Simulation summary

Mg2Ag2In in R3m by GGA-PBEsol → density 6.66 g/cm³, states at Fermi level 0.21 per eV per atom
Ge2SeS in R3m by optB86b-vdW → density 4.92 g/cm³, energy above competing phases 22 meV/atom
Mg5Sb2Te2 in R-3m by optB86b-vdW → density 4.35 g/cm³, energy above competing phases 35 meV/atom
LiZrSiAs in P4/nmm by r2SCAN meta-GGA → density 5.00 g/cm³, cohesive energy 4.59 eV/atom, states at Fermi level 0.163 per eV per atom
Li2PdH4 in I4/mmm by r2SCAN meta-GGA → density 3.13 g/cm³, energy above competing phases 16 meV/atom
LiAlSi in F-43m by r2SCAN meta-GGA → density 1.99 g/cm³, energy above competing phases -115 meV/atom, cohesive energy 3.53 eV/atom
Zn3B7O13Cl in R3c by r²SCAN+rVV10 → density 3.92 g/cm³, energy above competing phases -32 meV/atom, cohesive energy 6.05 eV/atom
Li2IrAl in F-43m by r2SCAN meta-GGA → density 7.38 g/cm³, energy above competing phases 35 meV/atom, cohesive energy 3.96 eV/atom, states at Fermi level 0.27 per eV per atom
KCu4Te5 in Immm by r2SCAN meta-GGA → density 5.61 g/cm³, energy above competing phases 21 meV/atom, cohesive energy 3.05 eV/atom, states at Fermi level 0.29 per eV per atom
Pd2AuH2 in I4/mmm by r2SCAN meta-GGA → density 13.03 g/cm³, energy above competing phases 56 meV/atom, cohesive energy 3.30 eV/atom, states at Fermi level 0.19 per eV per atom
CuScS2 in P3m1 by r²SCAN+rVV10 → density 4.00 g/cm³, cohesive energy 5.13 eV/atom
BaRhH3 in Pm-3m by GGA-PBEsol → density 7.00 g/cm³, states at Fermi level 0.20 per eV per atom
beta-BiI by r²SCAN+rVV10 → density 6.95 g/cm³, energy above competing phases 13 meV/atom, cohesive energy 2.33 eV/atom
SnBrF in Pnma by r²SCAN+rVV10 → density 4.93 g/cm³, energy above competing phases 20 meV/atom, cohesive energy 3.58 eV/atom
SrZrV2O8 in I-4 by r2SCAN meta-GGA → density 4.79 g/cm³, energy above competing phases 53 meV/atom, cohesive energy 6.31 eV/atom
Na2Ca2N in P-3m1 by r2SCAN meta-GGA → density 1.62 g/cm³, energy above competing phases 11 meV/atom, cohesive energy 2.75 eV/atom, states at Fermi level 0.34 per eV per atom
Mo3Tc2 in R-3m by r²SCAN+rVV10 → density 10.70 g/cm³, cohesive energy 6.20 eV/atom, states at Fermi level 0.931 per eV per atom
ScO(OH) in R3m by r2SCAN meta-GGA → density 3.07 g/cm³, energy above competing phases 39 meV/atom, cohesive energy 5.79 eV/atom [experiment: ScO(OH) (orthorhombic, Cmcm): density = 3020 kg/m³]
MgVFe4Si2 in P4/mmm by GGA-PBEsol → density 6.73 g/cm³, states at Fermi level 0.71 per eV per atom
Tl8B2Se6BrCl in Cm by r2SCAN meta-GGA → density 6.83 g/cm³, energy above competing phases 30 meV/atom, cohesive energy 3.12 eV/atom
SrZn2Si2 in I4/mmm by r2SCAN meta-GGA → density 4.80 g/cm³, energy above competing phases -15 meV/atom, cohesive energy 3.18 eV/atom, states at Fermi level 0.16 per eV per atom
PdSb6P in R-3m by DFT-LDA → density 7.52 g/cm³, states at Fermi level 0.46 per eV per atom
RbKCu2H4 in C2 by r2SCAN meta-GGA → density 3.19 g/cm³, energy above competing phases 3 meV/atom, cohesive energy 2.54 eV/atom
ThTe2I2 in C2/m by vdW-DF3-opt2 → density 6.31 g/cm³, energy above competing phases 4 meV/atom